Calculated properties

At the DFT-PBEsol level, a sheet of NbSe2 (-2.4% biaxial strain in its plane) shows an average nearest-neighbor distance ⟨dNN⟩ of 2.572 angstrom, a thickness between the outermost atoms of 3.405 angstrom, a shortest Nb–X distance (X in the first shell) of 2.572 angstrom and a longest Nb bond length in the first coordination shell of 2.572 angstrom.

According to DFT-PBEsol, B2NAs [Pm] has a volume of 10.1 Å3/atom.

According to DFT-PBEsol, TlTcO4 [I41/a] has a calculated Eg of 2.20 eV.

According to DFT-PBE, Mg2HgZnO4 [P4mm] (P4mm ordered phase, 57% dissimilar pairs) has an a of 2.989 angstrom, a unit cell dimension c of 10.60 angstrom, a density of 6.641 g cm⁻³ and an average nearest-neighbor distance ⟨dNN⟩ of 2.070 angstrom.

According to DFT-PBE, Ti5SiN8 [F-43m] (-1% (001) biaxial strain) has a hole effective mass (harmonic mean over directions) of 0.609 m_0, an energy difference ΔE with respect to the unstrained lattice of 2.716 meV/atom and an average in-plane stress (σxx + σyy)/2 (tensile > 0) of -4.016 GPa.

At the DFT-PBEsol level, PtAgCu4 [Pm] (-0.5% (001) biaxial strain) shows a longest Pt bond length in the first coordination shell of 2.854 angstrom and a strain component in the direction normal to (001) of 0.384 %.

According to SevenNet-l3i5 (machine-learned potential), B6AlSb7 [R3] has an arithmetic mean of the Voigt and Reuss shear moduli of 47.16 GPa, a Hill-averaged Young's modulus of 117.0 GPa, a single-crystal elastic constant C11 of 140.9 GPa, a single-crystal elastic constant C12 of 42.47 GPa, a single-crystal elastic constant C13 of 37.97 GPa and a single-crystal elastic constant C33 of 159.6 GPa.

At the TPSS level, BaSrTi2O6 [Pm] (+2.4% (100) biaxial strain) shows a hole effective mass (harmonic mean over directions) of 1.211 m_0.

At the DFT (LDA) level, Sr2ZrRuO6 [I4/m] (-1% biaxial strain in the (001) plane) shows a magnetic moment per atom of 0.20 Bohr magnetons per atom.

According to DFT-PBE, Li2BiSbO6 [P4/m] (on the lattice of Li2TaSbO6) has an average nearest-neighbor distance ⟨dNN⟩ of 2.042 angstrom and a ⟨d⟩ from the Bi site to its 6 NNs of 2.050 angstrom.

According to DFT-PBE, Al2AsSb [R3m] (-1.5% (0001) biaxial strain) has a strain component in the direction normal to (0001) of 0.773 %.

According to Tersoff (force field), wurtzite SiGe [P63mc] (-0.75% uniaxial strain along [1-100]) has a volume of 21.2 Å3/atom.